Computed values

GaAlO3 (space group Pna21) by r2SCAN shifted to the HSE06 gap -> n (E ∥ a, λ = 589 nm) 1.82, refractive index nb at 589 nm 1.82, refractive index along the c axis at 589 nm 1.80
LaCuO3 (space group R-3c) by r2SCAN shifted to the HSE06 gap -> refractive index for 589 nm light polarised normal to the c axis 4.55, refractive index along the c axis at 589 nm 4.43